At the r2SCAN meta-GGA level, Ca3NTe (Pm-3m) shows a Ca-3d N(E_F) per eV per Ca atom of 0.36, a N-2p N(E_F) per eV per N atom of 0.010, a Te-5s N(E_F) per eV per Te atom of 0.060 and a Te-5p N(E_F) per eV per Te atom of 0.039.